dissociation of adsorbed CHNH into adsorbed CH and NH on the Al-terminated NiAl(100) surface; rev-vdW-DF2; stretched C-N bond length in the TS geometry (bond breaking) 2.59 Å; modulus of the imaginary harmonic frequency of the transition structure on a rigid slab 224 cm^-1; net Bader charge on the adsorbate in the activated complex -2.76 e; ΔZPE‡ (forward) -0.11 eV
nitrogen loss from adsorbed CH3N (CH3N* → CH3* + N*) on the Mo/Si-terminated (110) slab of tetragonal MoSi2; rev-vdW-DF2; stretched C-N bond length in the TS geometry (bond breaking) 2.00 Å; modulus of the imaginary harmonic frequency of the transition structure on a rigid slab 623 cm^-1; net Bader charge on the adsorbate in the activated complex -1.75 e; ΔZPE‡ (forward) -0.12 eV
decomposition of CH2C(CH2)NCHC* to CH2C(CH2)N* + CHC* on Si-terminated NiSi2(111) with an overlayer of 15.6 Si atoms nm⁻², periodic surface cell of 1.15 square nanometres; rev-vdW-DF2 (remark: the barrier may be too high, as the path starts above the reactants' lowest state; the surface itself rearranges); stretched C-N bond length in the TS geometry (bond breaking) 1.87 Å; modulus of the imaginary harmonic frequency of the transition structure on a rigid slab 385 cm^-1; net Bader charge on the adsorbate in the activated complex -2.64 e; ΔZPE‡ (forward) -0.11 eV
dissociation of adsorbed CNH into adsorbed NH and adsorbed carbon on the Si-terminated HfSi(210) surface (axis setting b < c < a); rev-vdW-DF2 (remark: the surface itself rearranges; a much lower path may exist); stretched C-N bond length in the TS geometry (bond breaking) 1.88 Å; modulus of the imaginary harmonic frequency of the transition structure on a rigid slab 366 cm^-1; net Bader charge on the adsorbate in the activated complex -2.60 e; ΔZPE‡ (forward) -0.05 eV